compound; case; theory; remark; result
freestanding polar orthorhombic (Pmn2_1) HfO₂ (101) slab with 4 cation layers; indexed on a 3.4 × 5.1 × 3.8 Å cell, bare, faces named by its polarization as cut; HSE06 on r2SCAN+rVV10 geometries; "not checked against measurements; the film left that phase as it relaxed, and what it became depends on the search"; "surface excess energy per unit area relative to the parent crystal, averaged over both sides 1.242 J m⁻²; excess energy over the monoclinic bulk crystal (space group P21/c) 642.3 meV per cation; ΔE_vac (P+ surface minus P− surface) 0.00 eV"
freestanding (111)-oriented ZrO₂ thin film 5 cation layers thick, cut from the ferroelectric orthorhombic Pca2_1 phase; polar axis c, with 2 × (O replaced by 2 F) on each face per 46 Å² cell; one-shot HSE06 on r2SCAN+rVV10 orbitals and geometries; "not checked against measurements; includes the effect of the field from its faces' net charge; it may have no barrier to the lower form; only metastable"; "surface excess energy per unit area, averaged over the top and bottom surfaces and referenced to the crystal and free HF and H₂O at 0 K -0.150 J m⁻²; total energy referenced to the monoclinic (P21/c) bulk crystal and isolated HF and H₂O at T = 0 K 19.6 meV per cation; E(products) − E(reactants) per O replaced by 2 F when the clean slab reacts with HF and liberates H₂O -1.993 eV"
freestanding (011)-oriented Hf₀.₅Zr₀.₅O₂ thin film 8 cation layers thick, cut from the ferroelectric orthorhombic Pca2_1 phase; polar axis c, Hf and Zr in alternate planes, with 3 × (O replaced by NH) on each face per 37 Å² cell; LDA on r2SCAN+rVV10 geometries; "not checked against measurements; includes the effect of the field from its faces' net charge; it may have no barrier to the lower form; only metastable"; "surface excess energy per unit area, averaged over the top and bottom surfaces and referenced to the crystal and free NH₃ and H₂O at 0 K 3.085 J m⁻²; total energy referenced to the monoclinic (P21/c) bulk crystal and isolated NH₃ and H₂O at T = 0 K 945.5 meV per cation"